According to DFT (PBEsol), Ba2TiRuO6 (Fm-3m) has a mean density of states in a window of roughly ±0.2 eV centred on EF of 0.268 states/eV per atom, a spin polarization P close to the Fermi level of -59.95 %, a Voigt–Reuss–Hill shear modulus of 105.6 GPa, a Hill-averaged Young's modulus of 266.2 GPa, an elastic constant C11 of 326.7 GPa and an elastic constant C12 of 114.4 GPa.
According to DFT (PBE), ordered Sn0.1Si0.4Ge0.5 (I-4m2) has a V/N of 23.3 Å³/atom.
According to r2SCAN meta-GGA, Al2NP (R3m) has a unit-cell parameter a of 3.458 Å, a unit-cell edge length c of 17.35 Å, a density of 2.743 g/cm^3 and an average distance from each atom to its closest neighbor of 2.025 Å.
At the MACE-MPA-0 (machine-learned potential) level, SnMgTe2 (P-6m2) (remark: doubtful: it includes the strain energy of another functional's geometry) shows a ΔEf of -0.39 eV/atom.
At the PW91 level, Si6Ge5Sn (P3m1) (remark: doubtful: it includes the strain energy of another functional's geometry) shows a ΔEf of 0.08 eV/atom.
According to DFT (PBE), HfV3S4O4 (Cmmm) (in the unit cell of HfW3S4O4) has an average distance from each atom to its closest neighbor of 2.140 Å and an avg. 1NN shell distance (V site) of 2.033 Å.
At the DFT (PBEsol) level, LiFeS2O8 (C2/m) (+1.5% isotropic strain within the (100) plane) shows a total magnetic moment per atom of 0.42 Bohr magnetons per atom.
According to DFT (PBEsol), a 2D slab of SnTiSe3Te has a ΔEf of -0.59 eV/atom.
According to DFT (PBEsol), GaAl7As8 (P-4m2) (+3% biaxial strain in the (001) plane) has a lowest Γ-point phonon frequency excluding acoustic modes (imaginary reported as negative) of 80.62 cm^-1.
According to r2SCAN meta-GGA, RhCo (Pm-3m) has a total magnetic moment per atom of 1.63 Bohr magnetons per atom.
At the DFT-LDA level, cubic SrTiO3 (ε_[111] = +2.4%, uniaxial) shows a strain energy per atom of 5.732 meV per atom and a uniaxial stress (tension positive) of 6.838 GPa.
According to GFN1-xTB (tight binding), beta-Si3N4 (P6_3/m) (-0.75% isotropic strain within the (10-10) plane) has an average electron effective mass of 1.24 m0. Experiment gives Si3N4 (amorphous) an electron mass of 0.5 m_e (film, approximate value).
According to PET-OMAD-S (machine-learned potential), TaSiC2 (P3m1) (+1% biaxial strain in the (0001) plane) has a strain energy per atom of 2.789 meV per atom and an average in-plane normal stress (+ tensile, − compressive) of 3.633 GPa.
At the PET-OMat-S (machine-learned potential) level, Hg2ZnSe3 (C2) shows a bulk modulus K of 14 GPa.
At the DFT (PBEsol) level, AlGaN2 (R-3m) (on the lattice of ScGaN2) shows a calculated lowest direct band-gap energy E_dir of 1.472 eV.
According to DFT (PBE), MgCuPCl (Pmm2) (at p = 6 GPa) has a mean density of states in a window of roughly ±0.2 eV centred on EF of 0.211 states/eV per atom and an avg. Fermi velocity vF of 5.075 10⁵ m/s.